[HSE06] ordered Ga0.5Al0.5P0.25Sb0.75 [Cm]: ΔE_f = -0.3 eV/atom
[PBEsol] Fe2PdPtNi4B4 [Amm2]: ΔE_f = -0.2 eV/atom